{"compound": "MgLa3Ce3Sn", "space_group": "P-4m2", "method": "PBEsol", "remark": "doubtful: the cell and its end members may not have kept one structure", "mixing enthalpy with respect to P4/mmm MgLa6Sn and P4/mmm MgCe6Sn [meV/atom]": 49.73}